Simulation summary

Formula & System & Theory & Remark & Defect level (+6/+5) measured from the valence band edge of monoclinic HfO$_{2}$ [eV] \\
\hline
an O vacancy with 2 N in place of 2 O beside it near the interface of monoclinic HfO2(001) on amorphous SiO2 & 0.7 Å into the monoclinic HfO2 from interface 1 & r2SCAN & one site in one model; one charge is only metastable; involves a charge at which two N have bonded as N2 or its anion; the defect moves or rebonds away from this site; the same calculation in HSE06 missed its lab check & -0.22 \\